Simulation summary

r²SCAN gives the Al_Hg defect in Ag2HgGeTe4 (#82) (substitution level 1/4) a lattice parameter along the a axis of 6.427 Å, a cell parameter along the c axis of 12.46 Å, an average distance from the dopant site to its 4 nearest neighbors of 2.660 Å and a volume change per atom of -0.522 %. HSE06 gives the As_O defect (2-fold site) in wolframite-type ZnMoO4 (substitution level 1/16) a lattice parameter along the a axis of 4.856 Å, a cell length b of 6.362 Å, a cell parameter along the c axis of 4.985 Å, an average distance from the dopant site to its nearest neighbor of 1.866 Å and a volume change per atom of 15.78 %. PBEsol predicts that UFe4Al8 (#12) has a lattice parameter along the a axis of 9.920 Å, a cell length b of 8.601 Å and a cell parameter along the c axis of 4.941 Å. r²SCAN gives the Ga_Ge defect in Na2CdGeSe4 (#82) (substitution level 1/4) a lattice parameter along the a axis of 6.796 Å, a cell parameter along the c axis of 9.812 Å, an average distance from the dopant site to its 4 nearest neighbors of 2.403 Å and a volume change per atom of -0.990 %. r²SCAN predicts that La2PtSe (#194) has a lattice parameter along the a axis of 4.189 Å and a cell parameter along the c axis of 15.20 Å. r²SCAN predicts that Rh3Co4 (#166) has a lattice parameter along the a axis of 2.617 Å, a cell parameter along the c axis of 43.91 Å, a mass density of 10.41 g/cm^3, an average nearest-neighbor distance ⟨d_NN⟩ of 2.553 Å and a min. internuclear distance of 2.454 Å. r²SCAN gives the Nb_Ta defect in Ta2W3C5 (#187) (with 12.5% niobium) a lattice parameter along the a axis of 2.959 Å, a cell parameter along the c axis of 14.27 Å, an average distance from the dopant site to its 6 nearest neighbors of 2.266 Å and a volume change per atom of 0.007 %. PBEsol predicts that the Pd_Ni defect (next to 5 Co, 2 Fe and 5 Ni) in Fe2Co3Ni4 (#12) (substitution level 1/16) has a lattice parameter along the a axis of 10.60 Å, a cell length b of 3.462 Å, a cell parameter along the c axis of 5.539 Å, an average distance from the dopant site to its 12 nearest neighbors of 2.521 Å and a volume change per atom of 1.286 %. r²SCAN predicts that HfMoN2 (#187) has a lattice parameter along the a axis of 3.621 Å and a cell parameter along the c axis of 4.438 Å. r²SCAN predicts that the Mo_Zn defect in stannite Cu2ZnGeS4 (#121) (substitution level 1/5) has a lattice parameter along the a axis of 5.315 Å, a cell parameter along the c axis of 10.58 Å, an average distance from the dopant site to its 4 nearest neighbors of 2.316 Å and a volume change per atom of 0.929 %. r²SCAN predicts that Ti5Ru8Al3 (P2/m) has a lattice parameter along the a axis of 6.789 Å, a cell length b of 3.048 Å and a cell parameter along the c axis of 10.90 Å. r²SCAN predicts that Zr4SnC2Sb (#187) has a lattice parameter along the a axis of 3.418 Å and a cell parameter along the c axis of 14.28 Å. r²SCAN predicts that the Ni_Co defect (site 3 of 3) in RuCo5Al6 (#65) (with 20% nickel) has a lattice parameter along the a axis of 4.024 Å, a cell length b of 12.08 Å, a cell parameter along the c axis of 5.774 Å, an average distance from the dopant site to its 14 nearest neighbors of 2.647 Å and a volume change per atom of 0.528 %. r²SCAN predicts that a sheet of CoPtSe4 has a lattice parameter along the a axis of 3.510 Å, a cell length b of 6.099 Å and a z_max − z_min of the atomic positions of 2.747 Å. r²SCAN predicts that the Fe_In defect in InGaO3 II (substitution level 1/6) has a lattice parameter along the a axis of 3.305 Å, a cell parameter along the c axis of 12.03 Å, an average distance from the dopant site to its 6 nearest neighbors of 2.074 Å and a volume change per atom of -1.798 %. r²SCAN+D3(BJ) predicts that TiMo3S7Se (#6) has a lattice parameter along the a axis of 5.606 Å, a cell length b of 3.214 Å and a cell parameter along the c axis of 12.26 Å. r²SCAN predicts that the Mg_Zr defect in ZrS (#129) (with 12.5% magnesium) has a lattice parameter along the a axis of 3.629 Å, a cell parameter along the c axis of 5.475 Å, an average distance from the dopant site to its 6 nearest neighbors of 2.577 Å and a volume change per atom of 0.155 %. r²SCAN gives Cd3Hg2S2Te3 (#160) a lattice parameter along the a axis of 4.456 Å, a cell parameter along the c axis of 54.53 Å, a mass density of 6.297 g/cm^3, an average nearest-neighbor distance ⟨d_NN⟩ of 2.680 Å and a min. internuclear distance of 2.534 Å. PBEsol predicts that YCu2Al2 (#69) has a lattice parameter along the a axis of 5.895 Å, a cell length b of 5.914 Å, a mass density of 5.246 g/cm^3, an average nearest-neighbor distance ⟨d_NN⟩ of 2.560 Å and an average bond length from Al to its 5 closest atoms of 2.427 Å. r²SCAN predicts that the Cd_Cu defect in L12 PtCu3 (substitution level 1/24) has a lattice parameter along the a axis of 3.706 Å, an average distance from the dopant site to its 12 nearest neighbors of 2.688 Å and a volume change per atom of 1.901 %. r²SCAN gives the F_S defect (4-fold site) in Chevrel-phase Mo3S4 (substitution level 1/16) a lattice parameter along the a axis of 9.337 Å, a cell parameter along the c axis of 10.93 Å, an average distance from the dopant site to its 4 nearest neighbors of 2.407 Å and a volume change per atom of 0.882 %. HSE06 gives CsCdTlCl6 (#149) a lattice parameter along the a axis of 6.858 Å and a cell parameter along the c axis of 7.797 Å. r²SCAN predicts that the Ni_Nb defect in NbS (#156) (substitution level 1/18) has a lattice parameter along the a axis of 3.304 Å, a cell parameter along the c axis of 3.303 Å, an average distance from the dopant site to its 6 nearest neighbors of 2.428 Å and a volume change per atom of 0.006 %. r²SCAN predicts that the Cu_Fe defect in FePt2Ni (#123) (substitution level 1/8) has a lattice parameter along the a axis of 3.854 Å, a cell parameter along the c axis of 3.631 Å, an average distance from the dopant site to its 12 nearest neighbors of 2.687 Å and a volume change per atom of -0.336 %.